Calculated properties

| Crystal | Symmetry | System | Theory | Remark | Result |
|---|---|---|---|---|---|
| an extra Y atom in organosilicate glass (SiCOH) with one methyl group to each Si | - | charge +1, mean over cells | DFT (r2SCAN) | the glass is a bond-switching model; a saddle is unconfirmed | Bader charge of Y (at the transition state of migration) 2.15 e; net spin moment (at the transition state of migration) 0.0 μB; distance from Y to its nearest atom (at the transition state of migration) 1.98 Å; strain energy of the glass (at the transition state of migration) 9.69 eV |
| zircon-type HfSiO4 | - | H at an interstitial site next to a La-on-Hf substitution (H_i–La_Hf), charge 0, atom: O with 1 Si at 1.60 Å, 1 Hf at 2.15 Å and 1 La at 2.29 Å, 2.3 Å from the defect | r2SCAN ΔSCF | such values missed their lab check | core-level O 1s binding-energy shift (relative to the perfect crystal) -0.44 eV; initial-state part of the O 1s shift (relative to the perfect crystal) -0.51 eV; final-state (screening) part of the O 1s shift (relative to the perfect crystal) 0.07 eV |
| gaseous VH(NHMe)3 | - | name: hydridotris(methylamido)vanadium | G0W0@ωB97X-D3(BJ)//ωB97X-D3(BJ) | not checked against measurements | binding energy of occupied level 13 (counted from the highest, with levels of like energy grouped) 14.9 eV; binding energy of occupied level 14 (counted from the highest, with levels of like energy grouped) 15.8 eV; binding energy of occupied level 15 (counted from the highest, with levels of like energy grouped) 16.1 eV; binding energy of occupied level 16 (counted from the highest, with levels of like energy grouped) 21.3 eV; binding energy of occupied level 17 (counted from the highest, with levels of like energy grouped) 26.5 eV |
| tetragonal PbTiO3 | P4mm | Rh on Ti's site | r2SCAN with HSE06 band edges | a charge may not be stable | highest stable charge 2 e |
| a-InGaZnO (In:Ga:Zn = 1:3:2) | - | Ga atom (bonded to 4 O; 3.78 Å from the defect) at interstitial H (charge +1; as a hydroxyl; nearest metals Ga at 2.3 Å, Zn at 2.4 Å, Zn at 2.4 Å, Ga at 2.7 Å and Zn at 2.7 Å) | LAK on r2SCAN geometries | such values missed their lab check; a learned potential made the glass | quadrupole coupling C_Q of ⁷¹Ga 13.1 MHz |
| α-AlF3(01-12) at its fivefold site | - | ligand transfer F* + Si(CH3)3(NMe2) → NMe2* + SiF(CH3)3, which hands NMe2 to a top Al atom (originally bonded to 5 F), 1.92 nm² cell | ωB97M-V//r2SCAN+rVV10 | r2SCAN+rVV10 missed its lab check on barriers | activation barrier (from the adsorbed state) 1.50 eV; transition-state energy (relative to the separated reactants) -0.07 eV; reverse barrier (from the adsorbed products) 0.58 eV |
| bare Si(111), with adatoms and rest atoms (2×2) | - | surface Si atom (bonded to 5 Si; 2.3 Å below the adsorbate-free surface's top heavy atom) beside reacted AlMe3 (split into C2H6Al (on Si) and CH3 (on Si)), coverage = 0.65/nm2 | r2SCAN on r2SCAN+rVV10 geometries | the real surface's full reconstruction is left out; other products may be lower | Bader charge of Si (ground state) -0.47 e; Bader charge of Si (with the core hole, counting its charge) -1.49 e |
| amorphous-phase Ta3N5 | - | reaction Ta-N + HCl → Ta-Cl + H-N of one molecule with one Ta-N bond, d(Ta–N) = 2.04 Å, chosen as typical, attacked TaN_5 site, leaving N coordinated by 4 Ta (97°, 98°, 140° to the bond), clean host, no molecule yet | r2SCAN+rVV10 | a learned potential made the glass | Bader charge of the attacked Ta 2.53 e; Bader charge of the leaving N -1.60 e |
| amorphous InGaO_x (In/Ga = 2/1) | - | Ga atom (with a share of the trapped electrons; neighbours O at 1.85, 1.87 and 1.89 Å; nearest metal In at 2.79 Å; 1.69 Å from the defect) at an O vacancy (charge 0; the missing O was bonded to 2 In and 1 Ga; nearest metals In at 1.6 Å, Ga at 1.7 Å, In at 2.6 Å, In at 3.3 Å and In at 3.6 Å) | HSE06 ΔSCF on r2SCAN geometries | not checked against measurements; a learned potential made the glass | core-level Ga 2p binding-energy shift (relative to its element's mean in the defect-free film) -0.62 eV |
| gaseous HfF(NMe2) | - | name: (dimethylamido)fluorohafnium | G0W0@ωB97X-D3(BJ)//ωB97X-D3(BJ) | not checked against measurements | binding energy of occupied level 7 (counted from the highest, with levels of like energy grouped) 14.9 eV; binding energy of occupied level 8 (counted from the highest, with levels of like energy grouped) 15.7 eV; binding energy of occupied level 9 (counted from the highest, with levels of like energy grouped) 16.0 eV; binding energy of occupied level 10 (counted from the highest, with levels of like energy grouped) 16.4 eV; binding energy of occupied level 11 (counted from the highest, with levels of like energy grouped) 20.5 eV; binding energy of occupied level 12 (counted from the highest, with levels of like energy grouped) 23.5 eV |
| amorphous Si3N4 with 4.3 × 10¹⁴ F/cm² and 4.3 × 10¹⁴ NH/cm² | - | etch step (*N)3SiF + Cl(g) → (*N)2SiClF + *N• (Cl• breaking the Si-N back bond, from the Si side), initial bond lengths at the reacting Si: Si–F 1.58, Si–N 1.73, 1.77 and 1.80 Å, cleaved bond 1.80 Å, 1.16 nm² supercell | r2SCAN+rVV10 | not checked against measurements; one patch of a glass that a learned potential made; one site of one small amorphous model; the surface is metastable, as it has a lower form; without the halogen atom's spin-orbit coupling | adsorption energy before reaction (negative if bound) -0.55 eV |
| a-InGaZnO (In:Ga:Zn = 1:4:1) | - | Ga atom (bonded to 5 O; 3.25 Å from the defect) at interstitial H (charge -1; as H on metal; nearest metals Ga at 1.6 Å, Ga at 1.8 Å, Zn at 2.8 Å, Ga at 3.1 Å and In at 3.2 Å) | DFT (r2SCAN) | not checked against measurements; a learned potential made the glass; usually not the lowest form at this charge; without the cell's charged background, about 0.2 eV higher per unit of positive charge; with the core hole its sign may differ | initial-state Ga 1s binding-energy shift (relative to its element's mean in the defect-free film) 0.25 eV; initial-state Ga 1s binding-energy shift (relative to the same atom without the defect) 0.10 eV |
| the reaction MoO2Br2* → MoOBr2* + O* on Si-terminated Mo3Si(110) precovered with 7.4 Br per nm² | - | 1.35 nm² cell | optB88-vdW//rev-vdW-DF2 | the same calculation in rev-vdW-DF2 missed its lab check on clean surfaces' barriers; the layer rearranges into a higher form than its reference, and a lower one may exist; no saddle, and the path may rise further | energy of the proposed path's top above the adsorbed reactant 0.87 eV |
| yttrium aluminum garnet (Al5Y3O12) | - | Nb-on-Al substitution (Nb_Al), Wyckoff 16a site, 6-fold coordinated by O, mean neighbour distance 1.92 Å | DD-RSH-CAM | less sure for a partly filled d or f shell; the carriers may be the host's own; a charge may not be stable; the host's gap may be too wide | transition level above valence band (-1/-2) 7.60 eV; transition level below conduction band (-1/-2) 0.48 eV |
| corundum (Al2O3) | - | Zr-on-Al substitution next to an Y-on-Al substitution (Zr_Al–Y_Al), charge 0, spin 1/2, about C3 symmetry, nucleus: O with 3 Al at 1.83 to 1.98 Å and 1 Zr at 2.05 Å, 2.05 Å from the atom with the most spin, mean of 3 alike | r2SCAN on HSE06 geometries | - | net spin on the atom (in its Voronoi cell) 0.030 electrons |
| amorphous InGaO_x (In/Ga = 1/2) | - | Ga atom (bonded to 5 O; 3.43 Å from the defect) at an O vacancy holding two H (charge 0; as two H on metals; the missing O was bonded to 1 In and 2 Ga; nearest metals Ga at 2.0 Å, Ga at 2.2 Å, In at 2.3 Å, Ga at 2.8 Å and Ga at 3.5 Å) | LAK on r2SCAN geometries | such values missed their lab check; a learned potential made the glass; the sign means little, as η is near 1 | quadrupole coupling C_Q of ⁷¹Ga -22.5 MHz |
| P6₃mc phase of InN with 1.39% of its indium atoms replaced by germanium (4.5×10²⁰ cm⁻³) | - | periodically doped with neutral impurities, r2SCAN cell parameters from before doping | DFT (r2SCAN) | not checked against measurements | change from spin-orbit coupling in the Fermi level's depth in the band (undoped host with as many electrons in rigid bands) -0.003 eV |
| a single Cl adatom on monolayer 1T-ZrS2 | - | - | r2SCAN+rVV10 | - | distance to the nearest S atom (at its lowest site) 2.51 Å; height above the clean surface's outermost atom (at its lowest site) 1.77 Å; Bader charge (at its lowest site) -0.37 e; magnitude of its Hirshfeld spin moment (at its lowest site) 0.38 μB |
| monoclinic HfO2 | P21/c | F on O's site next to Ti on Hf's site, charge -1, spin 1, on the O site with 3 Hf at a mean 2.08 Å, about C1 symmetry, nucleus: O with 3 Hf at 2.09 to 2.21 Å and 1 Ti at 2.24 Å, 2.24 Å from the atom with the most spin | r2SCAN on HSE06 geometries | in a test radical the isotropic part was over 25% off the all-electron value | isotropic ¹⁷O hyperfine coupling a -0.68 MHz; axial ¹⁷O hyperfine coupling b (A∥ = a + 2b) -1.36 MHz |
| ZrHfO4 | Pc, No. 7 | Au-on-Hf substitution (Au_Hf), polar orthorhombic phase, Hf and Zr in alternate (001) planes, charge -2, spin 1/2, about C1 symmetry, nucleus: O with 2 Zr at 2.13 to 2.19 Å, 1 Hf at 2.20 Å and 1 Au at 2.22 Å, 2.22 Å from the atom with the most spin | PBEsol on HSE06 geometries | - | isotropic ¹⁷O hyperfine coupling a -56.5 MHz; axial ¹⁷O hyperfine coupling b (A∥ = a + 2b) -14.5 MHz; quadrupole coupling eQVzz/h of ¹⁷O -2.40 MHz; net spin on the atom (in its Voronoi cell) 0.096 electrons |
| baddeleyite (ZrO2) | - | N-on-O substitution next to an Al-on-Zr substitution (N_O–Al_Zr), charge +1, spin 1/2, on the O site with 3 Zr at a mean 2.09 Å, about C1 symmetry, nucleus: O with 3 Zr at 2.03 to 2.19 Å, 2.84 Å from the atom with the most spin | DD-PBE0 on HSE06 geometries | this charge is never the stable one | isotropic ¹⁷O hyperfine coupling a -6.15 MHz; axial ¹⁷O hyperfine coupling b (A∥ = a + 2b) -3.19 MHz; quadrupole coupling eQVzz/h of ¹⁷O 0.76 MHz; net spin on the atom (in its Voronoi cell) 0.018 electrons |
| Al(EtCp)(CH3)2 adsorbed on Al-terminated Ni2Al3(10-11) | - | - | rev-vdW-DF2 | an adsorbate's ring lies on the surface, and has nearly left its metal | zero-point energy change on adsorption -0.05 eV; net Bader charge on the adsorbate -1.81 e; work function change on adsorption (one adsorbate per 1.93 nm²) -0.12 eV; highest harmonic wavenumber of the adsorbate 3076 cm-1 |
| CH3CHCH3(ads) on the mixed Ni–Si termination of NiSi(010) (unit cell edges b < a < c) | - | - | r2SCAN+rVV10//rev-vdW-DF2 | the same calculation in rev-vdW-DF2 missed its lab check | formation energy (against CH4(g) and H2(g)) 0.98 eV |
| CeO2 | Fm-3m, No. 225 | C1 fluorite lattice, fully relaxed shear along [100] on the (001) plane | DFT (PBEsol) | - | true shear stress (at 1.4% shear strain) 0.83 GPa; true shear stress (at 3.5% shear strain) 2.07 GPa; true shear stress (at 7% shear strain) 4.13 GPa; true shear stress (at 10.5% shear strain) 6.18 GPa; true shear stress (at 14% shear strain) 8.20 GPa; true shear stress (at 17.5% shear strain) 10.1 GPa |